When SnGaSb(11-20) [P6_3mc] is calculated with r²SCAN+rVV10, the ionisation energy is 4.78 eV.
We ran r²SCAN+rVV10 on Hg3As4O12I2(001) [P-1] and found that its ionisation energy is 6.84 eV.
We ran DFT-r2SCAN on the (0001) surface of BaHg2(AsO4)2 [R-3] and found that its ionisation energy is 7.13 eV.
We ran DFT-r2SCAN on NaBaGeTaO6(110) [F-43m] and found that its ionisation energy is 6.40 eV.
We ran r²SCAN+rVV10 on InHg2AgTe4(001) [P-42m] and found that its ionisation energy is 5.31 eV.
When VSCl(100) [C2/m] is calculated with r²SCAN+rVV10, the ionisation energy is 5.79 eV.
When calcite-type scandium orthoborate(10-14) [R-3c] is calculated with DFT-r2SCAN, the ionisation energy is 7.10 eV.
When BiAuBa2(111) [Fm-3m] is calculated with r²SCAN+rVV10, the ionisation energy is 2.90 eV.
When Mn2Li2GeO5(100) [Pnma] is calculated with DFT-r2SCAN, the ionisation energy is 4.25 eV.
We ran DFT-r2SCAN on BiNaO2(010) [C2/c] and found that its ionisation energy is 4.42 eV.
When scheelite-type scandium orthovanadate(001) is calculated with DFT-r2SCAN, the ionisation energy is 8.12 eV.
When RuAlSr2O6(210) [Fm-3m] is calculated with DFT-r2SCAN, the ionisation energy is 4.51 eV.
We ran r²SCAN+rVV10 on Ag3K3P2(0001) [R-3m] and found that its ionisation energy is 2.45 eV.
We ran DFT-r2SCAN on Bi2Ag3Cs3(100) [C2/m] and found that its ionisation energy is 2.11 eV.
When Ni4CsAs7(0001) [R-3] (no spin) is calculated with DFT-r2SCAN, the ionisation energy is 4.30 eV.
We ran r²SCAN+rVV10 on RhLu3O6(111) [Ia-3] and found that its ionisation energy is 4.59 eV.
When Ge2SiO6(110) [P4_2/mnm] is calculated with DFT-r2SCAN, the ionisation energy is 8.25 eV.
We ran r²SCAN+U on TcMnO3(0001) [R-3] and found that its ionisation energy is 4.33 eV.
When the (111) surface of Cs2CuGaCl6 [Fm-3m] is calculated with DFT-r2SCAN, the ionisation energy is 4.96 eV.
We ran r²SCAN+rVV10 on Fe2CuO2F4(103) [P4_2/mnm] and found that its ionisation energy is 6.74 eV.
When Fe4Bi2O9(010) [Pbam] is calculated with r²SCAN+U, the ionisation energy is 5.50 eV.
When NiK2As2(010) [Cmcm] (no spin) is calculated with r²SCAN+rVV10, the ionisation energy is 1.36 eV.
In the lab, SiO2 (amorphous) shows an ionisation energy of 9.4 eV. We ran DFT-r2SCAN on the (100) surface of stishovite (silicon(IV) oxide) and found that its ionisation energy is 8.93 eV.
We ran DFT-r2SCAN on Fe5B12N12Se5(001) [P-1] and found that its ionisation energy is 4.70 eV.